Relaxed structures from a DFT study of interstitial Si near the interface of SiO2 on Si3N4

They can include metastable forms and reference structures, such as a clean host or a free molecule. Learned potentials proposed many of the starting structures, and made any amorphous part.

A periodic cell (H11N81O75Si98, charge +2), relaxed in r2SCAN:
265
Lattice="11.3 0 0 0 11.3 0 0.0291 0.0511 25.4063" pbc="T T T"
O 6.29 10.149 0.107
Si 6.855 8.627 0.22
N 1.792 6.488 0.321
Si 3.197 9.753 0.286
O 10.485 10.59 0.33
O 8.986 5.905 0.373
N 10.71 7.877 0.421
Si 9.644 2.264 0.68
O 4.962 5.944 0.79
N 4.172 8.386 0.791
O 11.09 2.968 0.948
N 1.662 9.285 0.867
Si 1.152 2.025 1.059
Si 6.102 4.828 1.072
N 3.766 11.168 1.064
Si 5.503 10.929 1.247
N 8.3 3.106 1.253
Si 3.471 3.844 1.304
Si 10.009 6.627 1.393
N 6.264 1.055 1.581
O 2.554 2.553 1.671
N 5.079 3.533 1.709
N 9.272 0.89 1.848
N 6.618 7.977 1.815
Si 1.532 6.151 1.941
Si 10.617 11.131 1.884
Si 7.772 1.606 2.043
N 11.213 5.526 1.979
N 0.673 0.893 2.224
N 2.72 4.983 2.324
Si 5.022 8.437 2.346
N 7.1 5.3 2.419
Si 1.302 9.204 2.563
Si 5.519 2.174 2.688
Si 8.035 3.907 2.756
N 5.202 10.075 2.773
Si 3.754 11.034 2.849
Si 7.396 6.943 2.929
N 9.153 7.116 2.892
H 10.273 9.058 2.936
N 10.983 9.784 2.874
N 1.483 7.556 3.067
N 7.075 2.562 3.381
Si 10.991 4.618 3.413
H 3.64 6.9 3.472
N 2.387 10.196 3.501
N 4.304 1.279 3.596
N 0.889 3.436 3.736
N 9.499 3.859 3.684
N 4.405 7.522 3.686
Si 0.714 1.708 3.823
Si 2.391 4.256 3.829
H 9.704 1.736 4.049
N 10.492 1.294 4.494
Si 9.666 6.712 4.516
N 11.171 5.994 4.625
N 6.85 7.397 4.578
N 2.418 5.674 4.731
Si 1.344 6.924 4.703
N 1.966 1.153 4.907
N 3.459 3.538 4.97
Si 3.534 1.875 5.051
H 7.472 2.423 5.099
N 8.448 5.542 5.118
Si 5.264 7.248 5.138
Si 1.914 10.724 5.083
Si 9.054 3.999 5.39
N 0.377 10.416 5.732
Si 10.335 0.299 5.806
N 8.11 2.665 5.877
Si 3.336 4.996 5.931
Si 7.804 6.839 5.913
N 9.295 7.759 5.859
N 4.873 5.713 6.01
H 5.619 10.711 6.109
N 1.863 7.69 6.215
N 3.077 10.143 6.243
H 10.918 4.923 6.279
N 8.99 10.651 6.298
N 4.216 1.516 6.618
N 10.222 4.247 6.581
N 5.094 8.312 6.559
Si 3.371 8.515 6.783
Si 4.397 11.102 6.801
Si 9.341 9.05 6.908
N 10.763 0.831 7.373
Si 7.474 2.481 7.434
N 2.336 5.146 7.382
Si 5.814 5.284 7.388
N 7.025 6.564 7.401
Si 0.403 10.639 7.434
N 6.075 3.551 7.512
Si 1.857 6.768 7.725
Si 8.062 10.883 7.749
N 6.865 0.828 7.811
N 7.746 9.158 7.795
Si 6.355 8.145 7.855
Si 4.712 2.549 7.963
N 10.803 9.279 7.998
N 0.613 3.157 8.232
Si 10.266 3.793 8.177
N 1.625 0.213 8.329
N 3.197 7.661 8.313
Si 0.522 1.516 8.455
N 8.88 2.767 8.456
N 4.359 10.787 8.529
Si 1.997 4.023 8.61
N 4.946 5.507 8.843
N 3.299 3.009 8.87
N 0.628 6.925 8.964
Si 5.749 0.362 9.118
N 8.893 11.233 9.249
Si 0.294 8.576 9.317
Si 2.796 10.81 9.339
Si 4.319 6.977 9.426
N 5.618 8.134 9.481
Si 9.262 1.585 9.609
N 5.298 1.908 9.55
N 10.238 4.813 9.561
H 5.391 4.989 9.594
H 9.316 5.037 9.911
N 1.815 9.469 9.904
N 10.975 1.555 10.045
N 1.695 4.746 10.168
Si 0.253 5.702 10.187
Si 3.849 2.292 10.343
N 6.443 10.666 10.297
N 3.107 0.693 10.662
Si 8.013 11.201 10.708
Si 5.825 9.158 10.83
N 10.961 8.674 10.922
N 8.283 1.64 11.006
N 3.854 6.446 11.024
H 8.818 7.087 10.986
Si 2.924 4.965 11.328
Si 1.246 9.106 11.476
Si 0.203 1.74 11.585
N 3.674 3.395 11.698
N 11.15 6.214 11.836
Si 9.979 7.537 11.77
N 4.38 9.178 11.917
Si 2.153 0.566 12.003
O 6.966 8.77 11.954
Si 3.755 7.581 12.319
N 8.563 10.848 12.331
N 1.101 10.556 12.361
N 2.037 7.915 12.462
Si 8.749 1.278 12.582
N 10.377 1.826 12.827
O 2.208 5.307 12.767
O 5.536 4.666 12.989
Si 1.132 6.514 12.951
Si 7.317 9.944 13.055
N 5.951 11.072 13.079
Si 4.41 3.521 13.323
N 9.54 8.18 13.308
Si 4.513 10.22 13.322
H 10.078 9.016 13.512
O 3.065 11.313 13.495
O 5.147 2.159 13.713
N 4.644 7.024 13.74
O 7.769 1.733 13.787
Si 5.984 5.915 13.93
O 7.429 6.697 13.858
Si 1.471 10.616 14.02
Si 6.292 1.123 14.081
O 1.114 2.912 14.214
Si 11.182 1.891 14.331
O 0.778 6.767 14.531
Si 8.343 7.904 14.522
O 0.526 0.415 14.662
O 3.446 3.74 14.656
N 7.417 9.381 14.682
O 1.52 9.299 14.831
N 4.643 9.54 14.906
Si 4.435 7.858 15.236
O 6.151 5.141 15.347
O 10.154 2.319 15.439
Si 2.134 3.196 15.48
O 6.221 0.462 15.56
Si 1.474 7.829 15.554
Si 6.133 10.12 15.701
O 3.005 7.446 15.846
O 9.068 7.694 15.946
O 2.302 1.725 16.217
O 5.592 7.405 16.295
O 1.366 4.222 16.506
Si 6.251 5.96 16.741
O 10.383 5.681 16.867
Si 10.141 1.977 17.026
O 0.768 8.095 16.957
O 8.644 1.482 17.235
O 11.293 0.907 17.342
Si 9.224 6.744 17.259
O 5.991 9.883 17.296
Si 1.599 0.819 17.441
O 7.73 6.096 17.369
Si 0.103 4.606 17.523
O 1.877 10.498 17.482
O 5.345 5.132 17.743
O 10.502 3.305 17.837
Si 1.145 9.176 18.146
O 4.558 2.771 18.335
O 7.144 3.222 18.549
Si 7.827 1.756 18.597
O 6.699 0.659 18.728
Si 5.675 3.892 18.723
O 9.595 7.481 18.659
O 11.012 9.658 18.717
Si 5.708 10.718 18.68
O 4.256 0.12 18.789
O 2.173 1.548 18.757
O 0.574 5.167 18.94
Si 3.747 1.623 19.15
O 2.041 8.367 19.232
Si 9.893 8.823 19.554
O 8.916 1.505 19.747
O 8.477 9.566 19.754
O 5.946 9.803 19.992
O 5.648 4.58 20.17
O 3.796 6.542 20.23
Si 2.477 7.452 20.528
Si 0.709 4.977 20.551
O 3.893 2.109 20.674
O 1.817 3.807 20.722
Si 7.314 9.821 20.88
O 1.287 6.436 21.009
O 10.537 8.731 21.047
Si 4.797 5.591 21.106
Si 8.898 0.978 21.28
O 10.618 4.528 21.306
Si 3.101 3.236 21.528
O 7.604 11.3 21.524
O 10.187 0.052 21.574
O 2.881 8.467 21.728
O 3.954 4.531 22.004
O 5.789 6.498 21.971
O 7.263 8.677 22.015
O 8.915 2.39 22.074
Si 10.799 9.957 22.119
O 1.083 10.262 22.314
Si 10.011 3.528 22.481
O 2.627 2.43 22.816
Si 6.8 7.37 22.876
Si 2.161 9.232 22.948
O 11.258 2.648 22.992
O 8.089 6.467 23.275
O 10.107 9.48 23.491
Si 1.375 2.915 23.682
O 9.324 4.306 23.728
O 1.418 4.601 23.738
O 1.248 8.171 23.776
O 3.654 6.548 23.977
O 3.188 9.864 24.043
Si 8.319 5.355 24.444
N 6.094 7.774 24.382
Si 2.516 5.502 24.551
H 9.573 1.791 24.729
O 1.478 1.857 24.909
O 6.893 4.782 25.015
Si 4.674 7.174 25.113
Si 9.943 9.275 25.08
O 3.336 4.241 25.163
O 8.429 8.878 25.343
Si 1.063 8.006 25.366

A periodic cell (H11N81O75Si98), relaxed in r2SCAN:
265
Lattice="11.3 0 0 0 11.3 0 0.0291 0.0511 25.4063" pbc="T T T"
O 6.309 10.129 0.117
Si 6.873 8.607 0.232
N 1.803 6.464 0.321
Si 3.218 9.729 0.285
O 10.5 10.578 0.321
O 8.984 5.91 0.384
N 10.727 7.856 0.424
Si 9.647 2.247 0.683
O 4.982 5.923 0.8
N 4.191 8.364 0.8
O 11.101 2.942 0.929
N 1.678 9.267 0.854
Si 1.164 2.002 1.058
Si 6.117 4.805 1.094
N 3.787 11.145 1.063
N 8.316 3.094 1.276
Si 3.485 3.818 1.308
Si 5.522 10.911 1.258
Si 10.018 6.613 1.41
N 6.28 1.039 1.594
O 2.57 2.526 1.665
N 5.093 3.51 1.721
N 9.276 0.867 1.833
N 6.636 7.957 1.823
Si 1.54 6.13 1.943
Si 10.627 11.117 1.883
N 11.219 5.504 1.983
Si 7.787 1.593 2.063
N 0.682 0.875 2.22
N 2.724 4.956 2.312
N 7.113 5.28 2.436
Si 5.04 8.416 2.363
Si 1.317 9.189 2.555
Si 5.533 2.153 2.709
Si 8.048 3.89 2.786
N 5.218 10.057 2.779
Si 7.411 6.925 2.95
N 9.166 7.098 2.905
H 10.284 9.041 2.943
N 10.994 9.761 2.851
Si 3.768 11.019 2.859
N 1.497 7.541 3.051
N 7.089 2.543 3.401
Si 10.999 4.613 3.434
H 3.654 6.883 3.485
N 2.396 10.185 3.488
N 4.32 1.261 3.609
N 0.897 3.425 3.73
N 9.507 3.848 3.709
N 4.428 7.496 3.692
Si 0.722 1.696 3.829
Si 2.403 4.243 3.83
H 9.727 1.825 4.082
N 10.485 1.283 4.465
Si 9.684 6.706 4.543
N 11.193 5.992 4.626
N 6.863 7.367 4.584
N 2.452 5.675 4.704
Si 1.372 6.921 4.702
N 1.982 1.145 4.893
N 3.465 3.528 4.966
Si 3.549 1.865 5.078
Si 1.922 10.717 5.08
H 7.441 2.43 5.221
N 8.481 5.533 5.152
Si 5.278 7.217 5.159
Si 9.071 3.985 5.431
N 0.362 10.418 5.67
Si 10.312 0.312 5.799
N 9.297 7.771 5.85
Si 3.342 4.992 5.933
Si 7.819 6.833 5.935
N 8.119 2.671 5.954
N 4.898 5.673 6.018
N 1.885 7.706 6.187
N 3.12 10.142 6.2
H 5.643 10.707 6.205
H 10.965 4.881 6.296
N 8.963 10.67 6.297
N 4.239 1.528 6.636
N 10.283 4.183 6.574
N 5.109 8.291 6.554
Si 3.392 8.523 6.777
Si 4.398 11.112 6.849
Si 9.334 9.068 6.901
N 10.77 0.839 7.346
N 2.298 5.163 7.33
Si 5.831 5.269 7.428
N 7.031 6.558 7.41
Si 0.4 10.634 7.374
Si 7.533 2.47 7.552
N 6.124 3.543 7.613
Si 1.853 6.792 7.714
N 7.743 9.151 7.776
Si 8.058 10.879 7.789
N 6.872 0.842 7.894
Si 6.361 8.14 7.875
N 10.797 9.288 7.942
Si 4.728 2.551 8.028
N 1.666 0.194 8.159
Si 10.299 3.782 8.197
N 0.631 3.142 8.302
N 3.202 7.672 8.298
Si 0.56 1.482 8.448
N 8.993 2.688 8.52
Si 2.004 4.066 8.6
N 4.337 10.784 8.566
N 3.32 3.088 8.846
N 4.936 5.531 8.847
N 0.605 6.969 8.9
Si 5.724 0.354 9.181
Si 0.278 8.611 9.289
Si 2.736 10.87 9.326
N 8.924 11.145 9.264
N 10.188 4.972 9.435
Si 4.316 7.003 9.439
N 5.627 8.145 9.485
N 5.191 1.865 9.625
H 5.312 4.976 9.608
Si 9.437 1.451 9.657
N 1.764 9.514 9.849
N 11.152 1.302 10.085
H 9.439 4.749 10.078
N 1.74 4.893 10.087
Si 0.237 5.757 10.141
N 6.455 10.652 10.313
Si 3.692 2.286 10.358
N 2.726 0.84 10.55
Si 8.03 11.189 10.726
N 10.923 8.729 10.873
Si 5.828 9.153 10.868
N 8.348 1.608 10.971
N 3.867 6.485 11.031
H 8.779 7.138 10.959
Si 2.913 5.017 11.311
Si 1.168 0.906 11.354
Si 1.199 9.231 11.451
Si 11.307 2.836 11.642
N 3.639 3.454 11.673
Si 9.951 7.589 11.722
N 11.13 6.28 11.771
N 4.402 9.175 11.928
O 6.984 8.771 11.975
N 0.999 10.715 12.244
Si 3.728 7.62 12.318
N 2.007 8 12.411
N 8.557 10.861 12.35
Si 8.762 1.307 12.591
O 2.178 5.389 12.729
N 10.29 1.936 12.855
Si 1.098 6.595 12.895
O 5.513 4.659 13.001
Si 7.315 9.968 13.068
N 5.935 11.054 13.094
Si 4.36 3.52 13.296
N 9.544 8.178 13.288
Si 4.477 10.217 13.369
H 10.12 8.979 13.533
O 7.693 1.762 13.733
O 5.078 2.155 13.714
O 3.143 11.108 13.668
N 4.599 7.015 13.757
Si 1.554 10.759 13.846
Si 5.949 5.921 13.925
O 7.393 6.716 13.857
Si 6.244 1.127 14.059
Si 11.157 1.914 14.28
O 0.996 3.065 14.271
O 0.731 6.833 14.472
Si 8.345 7.911 14.493
O 0.639 0.532 14.608
O 3.402 3.782 14.633
O 1.306 9.406 14.673
N 7.473 9.404 14.694
N 4.746 9.496 14.941
Si 4.411 7.868 15.25
O 6.153 5.155 15.35
Si 1.394 7.984 15.428
O 10.133 2.24 15.454
Si 2.089 3.256 15.462
O 6.225 0.474 15.558
Si 6.18 10.125 15.693
O 2.919 7.595 15.777
O 9.062 7.669 15.923
O 2.298 1.801 16.227
O 5.49 7.363 16.375
O 1.387 4.279 16.555
Si 6.227 5.954 16.748
O 10.345 5.663 16.889
O 0.718 8.17 16.88
Si 10.165 1.935 17.02
Si 9.203 6.749 17.247
O 8.679 1.422 17.298
O 6.098 9.896 17.31
Si 1.626 0.827 17.395
O 11.318 0.877 17.373
O 7.701 6.128 17.398
Si 0.09 4.6 17.52
O 1.919 10.503 17.46
O 10.521 3.275 17.83
O 5.364 5.077 17.753
Si 1.155 9.187 18.085
O 4.622 2.719 18.354
Si 7.868 1.739 18.641
O 7.198 3.212 18.593
O 9.595 7.504 18.644
O 2.212 1.514 18.741
Si 5.717 3.858 18.734
O 11.048 9.673 18.731
Si 5.761 10.702 18.684
O 4.296 0.079 18.804
O 6.724 0.663 18.824
O 0.52 5.165 18.959
Si 3.776 1.582 19.141
O 2.031 8.335 19.183
Si 9.925 8.83 19.54
O 8.947 1.504 19.808
O 8.518 9.584 19.782
O 5.981 9.777 20.003
O 5.665 4.562 20.182
O 3.803 6.533 20.212
Si 2.472 7.441 20.486
Si 0.697 4.966 20.552
O 3.89 2.088 20.67
O 1.797 3.787 20.722
Si 7.341 9.806 20.893
O 1.3 6.418 21.006
O 10.564 8.722 21.044
Si 4.798 5.579 21.09
Si 8.912 0.962 21.325
O 10.618 4.52 21.341
Si 3.095 3.219 21.507
O 7.623 11.275 21.572
O 10.205 11.342 21.626
O 2.876 8.456 21.696
O 3.941 4.523 21.983
O 5.78 6.488 21.975
O 7.286 8.65 22.023
O 8.918 2.37 22.134
Si 10.818 9.933 22.127
O 1.099 10.246 22.34
Si 10.021 3.513 22.51
O 2.639 2.419 22.809
Si 6.805 7.348 22.877
Si 2.18 9.201 22.941
O 11.271 2.632 23.009
O 8.086 6.429 23.274
O 10.127 9.435 23.495
Si 1.394 2.897 23.686
O 1.436 4.581 23.749
O 9.347 4.294 23.763
O 1.272 8.136 23.771
O 3.676 6.528 23.987
O 3.216 9.823 24.038
N 6.112 7.755 24.39
Si 8.326 5.339 24.462
Si 2.537 5.481 24.558
H 9.556 1.786 24.729
O 1.504 1.835 24.908
O 6.905 4.755 25.031
Si 4.694 7.154 25.126
Si 9.962 9.255 25.086
O 3.363 4.219 25.163
O 8.446 8.863 25.349
Si 1.079 7.983 25.364

A periodic cell (H11N81O75Si98), relaxed in r2SCAN:
265
Lattice="11.3 0 0 0 11.3 0 0.0291 0.0511 25.4063" pbc="T T T"
O 6.327 10.151 0.06
Si 6.889 8.627 0.193
Si 3.233 9.763 0.223
N 1.814 6.495 0.278
O 10.504 10.613 0.325
O 8.981 5.961 0.384
N 10.742 7.895 0.405
Si 9.685 2.282 0.678
O 4.982 5.964 0.797
N 4.209 8.403 0.752
N 1.697 9.306 0.81
O 11.146 2.971 0.895
N 3.813 11.18 0.991
Si 1.2 2.023 1.056
Si 6.122 4.855 1.101
Si 5.551 10.954 1.195
N 8.36 3.138 1.266
Si 3.507 3.851 1.279
Si 10.037 6.657 1.393
N 6.322 1.079 1.534
O 2.599 2.562 1.659
N 5.113 3.552 1.699
N 9.313 0.913 1.849
N 6.657 7.991 1.791
Si 1.561 6.17 1.903
Si 10.65 11.154 1.884
Si 7.819 1.632 2.042
N 11.239 5.546 1.956
N 0.708 0.909 2.218
N 2.742 4.996 2.264
Si 5.061 8.463 2.316
N 7.13 5.32 2.437
Si 1.347 9.233 2.518
Si 5.566 2.187 2.652
N 5.244 10.106 2.718
Si 8.075 3.929 2.775
N 11.028 9.797 2.847
Si 3.789 11.06 2.788
Si 7.438 6.972 2.928
N 9.193 7.144 2.889
H 10.322 9.07 2.92
N 1.523 7.585 3.003
N 7.11 2.574 3.375
Si 11.03 4.662 3.411
N 2.43 10.228 3.448
N 4.338 1.304 3.508
H 3.691 6.934 3.468
N 0.928 3.475 3.705
N 9.54 3.903 3.693
N 4.46 7.561 3.66
Si 0.756 1.745 3.815
Si 2.433 4.295 3.789
H 9.766 1.853 4.099
N 10.539 1.334 4.478
Si 9.724 6.757 4.525
N 2.494 5.74 4.638
N 11.23 6.04 4.602
N 6.903 7.425 4.562
Si 1.405 6.977 4.657
N 2.033 1.196 4.849
N 3.495 3.581 4.927
Si 3.597 1.908 4.971
Si 1.975 10.77 5.049
Si 5.312 7.289 5.126
H 7.585 2.403 5.181
N 8.525 5.585 5.152
Si 9.136 4.038 5.419
N 0.437 10.5 5.695
Si 10.383 0.389 5.835
N 9.352 7.834 5.833
N 8.268 2.653 5.908
Si 3.358 5.062 5.884
Si 7.867 6.904 5.912
N 4.907 5.756 5.978
N 1.914 7.782 6.132
N 3.173 10.199 6.168
H 5.735 10.674 6.168
N 9.045 10.724 6.303
N 4.404 1.525 6.435
H 10.987 4.961 6.356
N 5.147 8.351 6.529
N 10.312 4.243 6.6
Si 3.425 8.576 6.741
Si 4.494 11.131 6.774
Si 9.411 9.128 6.895
N 2.252 5.255 7.233
Si 5.887 5.349 7.349
N 10.834 0.895 7.392
N 6.247 3.645 7.378
N 7.074 6.641 7.38
Si 0.494 10.722 7.397
Si 7.625 2.506 7.486
Si 4.865 2.634 7.698
Si 1.848 6.875 7.661
N 6.957 0.876 7.786
Si 6.406 8.222 7.844
N 7.811 9.211 7.781
Si 8.146 10.937 7.79
N 10.859 9.389 7.957
N 1.737 0.286 8.238
Si 10.338 3.791 8.217
N 0.663 3.162 8.321
N 3.224 7.709 8.253
N 3.387 3.138 8.423
Si 2.031 4.121 8.471
N 4.405 10.897 8.508
Si 0.587 1.514 8.556
N 9.002 2.733 8.553
N 4.999 5.579 8.788
N 0.601 7.082 8.853
Si 5.801 0.467 9.084
N 5.386 2.069 9.318
Si 0.345 8.717 9.297
N 8.904 11.256 9.319
Si 4.359 7.051 9.383
N 5.641 8.235 9.441
Si 2.836 10.978 9.388
N 10.272 4.929 9.48
H 5.406 5.043 9.548
Si 9.448 1.549 9.753
Si 3.867 2.426 9.903
N 1.765 4.99 9.95
H 9.358 5.13 9.858
N 1.864 9.585 9.859
Si 0.286 5.838 10.058
N 11.149 1.365 10.154
N 6.423 10.809 10.339
N 3.12 0.991 10.546
H 8.877 7.226 10.81
Si 5.815 9.259 10.823
Si 8.022 11.263 10.787
N 10.992 8.825 10.894
N 3.923 6.512 10.983
N 8.475 1.642 11.154
N 3.443 3.433 11.189
Si 2.922 5.063 11.194
Si 1.277 9.313 11.449
Si 0.511 1.088 11.732
N 11.189 6.326 11.695
Si 10.006 7.628 11.667
Si 2.639 2.047 11.918
O 6.962 8.836 11.914
N 4.433 9.233 11.923
Si 3.775 7.659 12.273
N 1.163 10.793 12.264
N 2.061 8.027 12.374
N 8.538 10.795 12.385
O 2.19 5.354 12.641
Si 8.96 1.166 12.722
Si 1.15 6.607 12.832
N 10.633 1.511 12.94
Si 7.237 9.964 13.088
O 5.129 4.417 13.221
O 3.535 2.05 13.29
N 9.488 8.038 13.251
N 5.906 11.169 13.26
Si 4.396 10.274 13.423
O 7.277 6.516 13.643
H 10.072 8.768 13.649
N 4.575 6.999 13.723
Si 2.003 10.674 13.771
O 7.966 1.622 13.93
Si 5.808 5.775 13.892
Si 4.403 3.198 14.091
Si 8.207 7.705 14.35
Si 6.501 1.065 14.39
Si 0.171 1.678 14.415
O 0.744 6.867 14.397
O 1.451 0.686 14.521
N 7.355 9.192 14.623
O 5.587 2.329 14.734
O 0.842 3.131 14.694
O 1.437 9.436 14.67
N 4.683 9.495 14.997
O 3.388 3.738 15.246
Si 4.37 7.837 15.228
O 6.142 5.129 15.35
Si 1.412 7.988 15.39
O 10.401 1.279 15.53
O 6.559 0.203 15.762
O 2.9 7.515 15.783
O 8.829 7.471 15.832
Si 6.196 9.915 15.767
Si 1.956 3.318 15.885
O 5.451 7.323 16.346
O 2.01 1.905 16.715
O 1.389 4.515 16.827
Si 6.132 5.901 16.76
O 0.68 8.195 16.813
Si 10.146 1.723 17.048
O 10.272 5.76 16.958
O 8.605 1.413 17.28
O 10.406 3.279 17.289
Si 9.031 6.731 17.254
O 6.028 9.69 17.394
Si 11.233 4.625 17.549
O 7.568 6.05 17.494
O 1.798 10.526 17.58
O 5.203 5.007 17.694
Si 1.47 0.816 17.817
O 11.174 0.924 17.993
Si 1.081 9.142 18.082
O 4.469 2.662 18.392
O 7.043 3.145 18.512
Si 7.77 1.707 18.611
O 9.394 7.543 18.623
Si 5.58 3.811 18.699
O 10.967 9.592 18.716
Si 5.73 10.595 18.716
O 6.705 0.553 18.794
O 4.285 11.314 18.858
O 0.143 4.909 19.103
O 1.972 8.264 19.141
O 2.182 1.337 19.164
Si 3.782 1.496 19.294
Si 9.822 8.818 19.543
O 8.817 1.585 19.826
O 8.463 9.646 19.792
O 5.613 4.555 20.13
O 5.934 9.734 20.082
O 3.783 6.519 20.198
Si 2.434 7.4 20.453
Si 0.644 4.883 20.623
O 1.831 3.774 20.73
O 4.029 2.099 20.776
O 1.259 6.366 20.932
Si 7.312 9.814 20.936
O 10.482 8.704 21.041
Si 4.795 5.582 21.073
Si 8.862 0.973 21.32
O 10.168 0.044 21.546
Si 3.136 3.221 21.536
O 10.627 4.491 21.513
O 7.581 11.287 21.608
O 2.828 8.429 21.651
O 5.805 6.49 21.928
O 3.955 4.544 22.007
O 7.333 8.639 22.044
Si 10.784 9.946 22.081
O 8.912 2.339 22.195
O 1.075 10.245 22.259
Si 10.014 3.456 22.62
O 2.646 2.411 22.815
Si 6.83 7.323 22.861
Si 2.154 9.211 22.886
O 11.27 2.57 23.093
O 8.098 6.383 23.256
O 10.133 9.499 23.484
Si 1.412 2.881 23.707
O 1.443 4.57 23.745
O 1.251 8.161 23.734
O 9.343 4.243 23.867
O 3.689 6.544 23.958
O 3.203 9.838 23.972
N 6.133 7.75 24.366
Si 8.33 5.339 24.486
Si 2.548 5.494 24.528
H 9.571 1.773 24.749
O 1.567 1.817 24.921
O 6.901 4.782 25.043
O 3.39 4.24 25.132
Si 4.703 7.175 25.099
Si 9.974 9.296 25.071
Si 1.089 8.016 25.331
O 8.462 8.885 25.319
